Computed values

Calculations on the etch step (*Ge)2(*GeF)GeF + HCl(g) → (*Ge)2GeClF + *GeHF (HCl breaking the Ge-Ge dimer bond) on (2×1)-reconstructed Ge(100) surface with each dimer atom capped by a single F (A_cell = 1.28 nm²) with transition-state theory on HSE06-D3(BJ)//r2SCAN+rVV10 (remark: r2SCAN+rVV10 missed its lab check on barriers) yield a log₁₀ of the barrier-crossing rate (s⁻¹ per free site) from the gas phase at 25 °C and 1 Torr of -11.5, a log₁₀ of the barrier-crossing rate (s⁻¹ per free site) from the gas phase at 250 °C and 1 Torr of -5.1, a log₁₀ of the barrier-crossing rate (s⁻¹ per free site) from the gas phase at 600 °C and 1 Torr of -1.6, a log10 of the elementary-step rate constant in s⁻¹ from the adsorbed state at T = 25 °C of -5.9, a log10 of the elementary-step rate constant in s⁻¹ from the adsorbed state at T = 250 °C of 2.1 and a log10 of the elementary-step rate constant in s⁻¹ from the adsorbed state at T = 600 °C of 6.4.

Calculations on the etch step (*Si)2(*SiBr)SiBr + H(g) → (*Si)(*SiBr)SiHBr + *Si• (H• breaking the Si-Si back bond) on mono-Br-terminated Si(100)-(2×1) (one Br bonded to each dimer atom) (1.18 nm² slab cell) with transition-state theory on r2SCAN+rVV10 (remark: this method missed its lab check on barriers; semilocal DFT tends to lower or remove radicals' barriers; the saddle may be that of another motion) yield a log10 r (r in s⁻¹ per free site) from the gas phase at 1 Torr, 250 °C of 5.6 and a log10 r (r in s⁻¹ per free site) from the gas phase at 1 Torr, 600 °C of 5.5.

Calculations on the reaction O-SiH2(NEt2)* + H2O → O-SiH(NEt2)(OH)* + H2 (co-reactant's ligand exchange; following O-H* + SiH2(NEt2)2 → O-SiH2(NEt2)* + HNEt2; the grafted Si is bonded to one O of the surface) on (101) surface of α-cristobalite SiO₂ with 4.9 Q³ silanols per nm² (A_cell = 1.63 nm²) with transition-state theory on HSE06-D3(BJ)//r2SCAN+rVV10 (remark: r2SCAN+rVV10 missed its lab check on barriers; a higher saddle may lie on the way) yield a log10 of the barrier-crossing rate in s⁻¹ per vacant site from the gas phase at 100 °C and 1 Torr of -10.0, a log10 of the barrier-crossing rate in s⁻¹ per vacant site from the gas phase at 200 °C and 1 Torr of -7.7, a log10 of the barrier-crossing rate in s⁻¹ per vacant site from the gas phase at 300 °C and 1 Torr of -6.2, a log10 of the barrier-crossing rate in s⁻¹ per vacant site from the gas phase at 400 °C and 1 Torr of -5.2, a log10 surface reaction rate constant (s⁻¹, from the adsorbed state, 100 °C) of -8.1 and a log10 surface reaction rate constant (s⁻¹, from the adsorbed state, 200 °C) of -3.9.

With transition-state theory on rev-vdW-DF2//r2SCAN+rVV10, we obtain for the etch step HF(g) → F (on 1 W) + H (on 1 N) (HF splitting its H-F bond, starting over W and N) on bare tetragonal W2N(001), of the β-Mo2N type (1.46 nm² cell) (remark: not checked against measurements; its electronic state is in doubt; the surface is metastable, as it has a lower form) a log10 r (r in s⁻¹ per free site) from the gas phase at 1 Torr, 600 °C of 4.6, a log10 k_ads→TS (s⁻¹) at 25 °C, adsorbed state as reactant of 9.8, a log10 k_ads→TS (s⁻¹) at 250 °C, adsorbed state as reactant of 10.9 and a log10 k_ads→TS (s⁻¹) at 600 °C, adsorbed state as reactant of 11.5.

Calculations on the reaction Si2H6(g) → SiH3* + SiH3* (dissociative adsorption; SiH3 goes to the Sb atom and SiH3 to the Ga atom) at two bonded surface atoms (bare Ga and bare Sb) on adsorbate-free GaSb(110) (in-plane supercell area 1.58 nm²) with transition-state theory on rev-vdW-DF2//r2SCAN+rVV10 (remark: r2SCAN+rVV10 missed its lab check on barriers) yield a log10 r (r in s⁻¹ per free site), from the gas phase at 1 Torr and 400 °C of -6.2, a log10 r (r in s⁻¹ per free site), from the gas phase at 1 Torr and 550 °C of -4.7, a log10 r (r in s⁻¹ per free site), from the gas phase at 1 Torr and 700 °C of -3.6, a log10 k_ads→TS (k in s⁻¹) at 400 °C of 1.3, a log10 k_ads→TS (k in s⁻¹) at 550 °C of 3.3 and a log10 k_ads→TS (k in s⁻¹) at 700 °C of 4.7.

Calculations on the reaction N-Ti(NH2)(NMe2)2* + NH3 → N-Ti(NH2)2(NMe2)* + HNMe2 (co-reactant's ligand exchange; following N-H* + Ti(NMe2)4 → N-Ti(NMe2)3* + HNMe2 and then N-Ti(NMe2)3* + NH3 → N-Ti(NH2)(NMe2)2* + HNMe2; the grafted Ti is bonded to one NH of the surface) on β-Si₃N₄(0001) with respective NH₂ and NH surface densities of 6.0 and 6.0 nm⁻² (A_cell = 1.50 nm²) with transition-state theory on r2SCAN+rVV10 (remark: this method missed its lab check on barriers) yield a log10 of the barrier-crossing rate in s⁻¹ per vacant site from the gas phase at 100 °C and 1 Torr of -4.7, a log10 of the barrier-crossing rate in s⁻¹ per vacant site from the gas phase at 200 °C and 1 Torr of -3.2, a log10 of the barrier-crossing rate in s⁻¹ per vacant site from the gas phase at 300 °C and 1 Torr of -2.1, a log10 of the barrier-crossing rate in s⁻¹ per vacant site from the gas phase at 400 °C and 1 Torr of -1.4, a log10 surface reaction rate constant (s⁻¹, from the adsorbed state, 100 °C) of 1.1 and a log10 surface reaction rate constant (s⁻¹, from the adsorbed state, 200 °C) of 3.5.

With transition-state theory on r2SCAN+rVV10, we obtain for the reaction O-H* + SbCl3 → O-SbCl2* + HCl (first ligand exchange) on hydroxylated α-Al₂O₃(0001) with 15.3 bridging OH/nm² (in-plane supercell area 1.37 nm²) (remark: this method missed its lab check on barriers; a higher saddle may lie on the way) a log10 r (r in s⁻¹ per free site), from the gas phase at 1 Torr and 200 °C of 2.3, a log10 r (r in s⁻¹ per free site), from the gas phase at 1 Torr and 300 °C of 2.1, a log10 r (r in s⁻¹ per free site), from the gas phase at 1 Torr and 400 °C of 2.0, a log10 k_ads→TS (k in s⁻¹) at 100 °C of 2.5, a log10 k_ads→TS (k in s⁻¹) at 200 °C of 4.6 and a log10 k_ads→TS (k in s⁻¹) at 300 °C of 6.1.

With transition-state theory on rev-vdW-DF2//r2SCAN+rVV10, we obtain for the reaction H2S(g) → SH* + H* (dissociative adsorption; SH goes to the Ga atom and H to the As atom) at two top atoms that face each other across a trough (bare Ga and bare As) on adsorbate-free GaAs(110) (in-plane supercell area 1.35 nm²) (remark: r2SCAN+rVV10 missed its lab check on barriers) a log10 r (r in s⁻¹ per free site), from the gas phase at 1 Torr and 550 °C of 4.5, a log10 r (r in s⁻¹ per free site), from the gas phase at 1 Torr and 700 °C of 4.2, a log10 k_ads→TS (k in s⁻¹) at 400 °C of 10.8, a log10 k_ads→TS (k in s⁻¹) at 550 °C of 11.1 and a log10 k_ads→TS (k in s⁻¹) at 700 °C of 11.3.

With transition-state theory on HSE06-D3(BJ)//r2SCAN+rVV10, we obtain for the etch step (*Ge)(*Si)(*SiH)GeF + HF(g) → (*Ge)(*Si)GeF2 + *SiH2 (HF breaking the Ge-Si dimer bond) on (100)-oriented Si₀.₅Ge₀.₅ with a 2×1 surface whose dimer atoms each carry one H (Ge centre, starting bond lengths Ge–F 1.77 Å, Ge–Si 2.40 Å, Ge–Si 2.46 Å, Ge–Ge 2.44 Å, 2.46 Å bond cleaved, surface area per cell 1.22 nm²) (remark: r2SCAN+rVV10 missed its lab check on barriers; one random arrangement of the alloy) a log₁₀ of the barrier-crossing rate (s⁻¹ per free site) from the gas phase at 25 °C and 1 Torr of -16.1, a log₁₀ of the barrier-crossing rate (s⁻¹ per free site) from the gas phase at 250 °C and 1 Torr of -7.9, a log₁₀ of the barrier-crossing rate (s⁻¹ per free site) from the gas phase at 600 °C and 1 Torr of -3.3, a log10 of the elementary-step rate constant in s⁻¹ from the adsorbed state at T = 25 °C of -14.0, a log10 of the elementary-step rate constant in s⁻¹ from the adsorbed state at T = 250 °C of -2.5 and a log10 of the elementary-step rate constant in s⁻¹ from the adsorbed state at T = 600 °C of 3.6.

Calculations on the etch step (*NH)2(*O)Si(OH) + H2O(g) → (*NH)2Si(OH)2 + *OH (H2O breaking the Si-O back bond) on amorphous Si2N2O with 1.7 NH2, 3.4 OH and 3.4 NH per nm² (at the Si that starts bonded to O at 1.62, O at 1.66, N at 1.70 and N at 1.73 Å, whose 1.66 Å bond breaks, 1.18 nm² cell) with transition-state theory on HSE06-D3(BJ)//r2SCAN+rVV10 (remark: r2SCAN+rVV10 missed its lab check on barriers; a lower path may exist; its edge-sharing tetrahedra may be unusually reactive; one patch of a glass that a learned potential made; one site of one small amorphous model; the surface is metastable, as it has a lower form) yield a log₁₀ of the barrier-crossing rate (s⁻¹ per free site) from the gas phase at 250 °C and 1 Torr of -13.2, a log₁₀ of the barrier-crossing rate (s⁻¹ per free site) from the gas phase at 600 °C and 1 Torr of -6.9, a log10 of the elementary-step rate constant in s⁻¹ from the adsorbed state at T = 25 °C of -25.3, a log10 of the elementary-step rate constant in s⁻¹ from the adsorbed state at T = 250 °C of -9.0 and a log10 of the elementary-step rate constant in s⁻¹ from the adsorbed state at T = 600 °C of -0.3.

With transition-state theory on HSE06-D3(BJ)//r2SCAN+rVV10 with a ωB97M-V cluster correction, we obtain for the reaction NH2(g) + H* → NH3(g) (abstraction by a radical) at a surface C atom on H-terminated diamond(001)-(2×1) (in-plane supercell area 1.01 nm²) (remark: r2SCAN+rVV10 missed its lab check on barriers) a log10 r (r in s⁻¹ per free site), from the gas phase at 1 Torr and 700 °C of 2.2, a log10 r (r in s⁻¹ per free site), from the gas phase at 1 Torr and 900 °C of 2.5 and a log10 r (r in s⁻¹ per free site), from the gas phase at 1 Torr and 1100 °C of 2.8.